Calculated properties

r²SCAN+SOC gives Sc4Si2TeSe (#10) (remark: doubtful: it includes the strain energy of another functional's geometry) an energy of mixing from Sc2SiTe and Sc2SiSe in the R-3m structure of 17.10 meV/atom.